Computed values

α-V₂O₅ (010) surface, 17.5-Å-thick slab by PBEsol -> conduction band minimum below the vacuum level 5.63 eV; vs measured: V2O5 (Pmmn): electron affinity = 6.46 eV